Simulation summary

At the EAM (force field) level, tetragonal Pt4NiCu4 (#139) shows a lowest optical phonon at the zone centre (negative if imaginary) of 84.44 cm⁻¹.
According to DFT (r2SCAN), ScAu2Zn (Fm-3m) has a lattice constant a of 6.526 Å, a density of 12.05 g/cm³, a mean distance to the nearest neighbour of 2.826 Å and a shortest distance between two atoms of 2.826 Å.
At the hybrid DFT (HSE06) level, the (110) surface of tetragonal MgZr2Ti (#123) (6.4 Å thin film) shows a density of states within about 0.2 eV of the Fermi level of 1.157 states/eV per atom.
According to r2SCAN+SOC, tetragonal Ag3Te2 (#113) has a density of states within about 0.2 eV of the Fermi level of 0.694 states/eV per atom.
According to WC, AlGeO3 (P-31m) (remark: doubtful: it includes the strain energy of another functional's geometry) has a formation energy of -2.31 eV per atom.
At the DFT-LDA level, Nb2VCr (Cmmm) shows a density of states within about 0.4 eV of the Fermi level of 1.343 states/eV per atom.
At the BEEF-vdW level, a neutral vacant I site (next to 1 Zr) in monoclinic CuZrI6 (#5) (32-atom supercell, referenced to the pure elements) (remark: doubtful: it includes the strain energy of another functional's geometry) shows a formation energy of 0.52 eV.
At the DFT (r2SCAN) level, Co incorporated on the Ni sublattice in cubic NiZnAs (#216) (substituted fraction x = 1/8) shows a lattice constant a of 5.607 Å, a mean distance from the doped site to its 8 nearest neighbours of 2.418 Å and a change in volume per atom of -0.330 %.
At the DFT (PBEsol) level, Pb incorporated on the Al sublattice in hexagonal LaPt3Al2 (#191) (substituted fraction x = 1/12) shows a density of states within about 0.4 eV of the Fermi level of 0.391 states/eV per atom.
At the DFT (r2SCAN) level, W incorporated on the Mg sublattice in tetragonal magnesium aluminate (#141) (substituted fraction x = 1/4) shows a calculated widest gap near the Fermi level of 3.544 eV and a calculated gap between filled and empty levels of 0.000 eV.
At the optB88-vdW level, Ge incorporated on the Si sublattice (site 1 of 2) in orthorhombic CaLaAgSi3 (#69) (substituted fraction x = 1/12) (remark: doubtful: it includes the strain energy of another functional's geometry) shows a substitution energy of 0.04 eV.
According to HSE12s, Ni substituting for Ir in SrRu2IrGa4 (R-3m) (1 in 4) has a density of states within about 0.4 eV of the Fermi level of 0.406 states/eV per atom.
According to DFT (PBEsol), Cd incorporated on the Mg sublattice in tetragonal MgIn2 (#139) (substituted fraction x = 1/9) has a density of states within about 0.4 eV of the Fermi level of 0.431 states/eV per atom.
According to DFT (r2SCAN), a neutral Sb-on-vanadium antisite in tetragonal V4Co5Sb5 (#82) (28-atom supercell, referenced to the pure elements) has a formation energy of 2.06 eV.
At the DFT (r2SCAN) level, tetragonal YbCuAs2 (#129) (remark: doubtful) shows a density of states within about 0.4 eV of the Fermi level of 2.185 states/eV per atom.
At the mTASK level, Re substituting for Si in Lu2Si2O7 (C2/m) (1 in 6) shows a net spin moment of the cell of 1 μB and a largest spin moment on one atom of 0.912 μB.
At the EAM (force field) level, orthorhombic CoCu7Pd (#44) shows a shear modulus (Hill average) of 40.43 GPa, a Young's modulus (Hill average) of 109.6 GPa, a highest zone-centre vibration of the computed cell of 241.2 cm⁻¹, an energy of mixing from CoPd8 and CoCu8 in the I4/mmm structure of 0.704 meV/atom, a Poisson's ratio (Hill average) of 0.355 and a longitudinal speed of sound in a polycrystal of 4.406 km/s.
At the DFT (PBEsol) level, hexagonal V4AuAsN2 (#187) shows a density of states within about 0.2 eV of the Fermi level of 0.786 states/eV per atom, a shear modulus (Hill average) of 94.23 GPa, a Young's modulus (Hill average) of 247.6 GPa, an elastic constant C11 of 338.8 GPa, an elastic constant C12 of 143.3 GPa and an elastic constant C13 of 172.1 GPa.
According to DFT (PBEsol), S incorporated on the Se sublattice (next to 3 Cd and 1 Zn) in trigonal Cd2ZnSe3 (#157) (substituted fraction x = 1/18) has a substitution energy of -0.23 eV.
According to DFT (r2SCAN), the (100) surface of monoclinic Na3VBr6 (#5) (13.4 Å thin film) has an ionization potential of 6.02 eV.
At the DFT (r2SCAN) level, tetragonal Ta3Ru2Al (#123) shows a lattice constant a of 2.987 Å, a lattice constant c of 10.92 Å, a density of 13.16 g/cm³, a mean distance to the nearest neighbour of 2.746 Å and a shortest distance between two atoms of 2.642 Å.
At the r2SCAN+D3(BJ) level, Pt2SeS2Te (P1) shows a mean distance from S to its 3 nearest neighbours of 2.459 Å.
According to DFT-LDA, monoclinic PbGe3STe2Se (#8) has a hole mass (harmonic mean over directions) of 0.402 m_e.
According to PET-OMAD-S (machine-learned potential), VMo2 (Cmcm) has a formation energy of -0.11 eV per atom.